{"formula": "Sr5Al9", "sg": "R-3m, #166", "case": "structure optimized with r2SCAN", "xc": "LAK", "⟨v_F⟩ [×10⁵ m/s]": 5.27}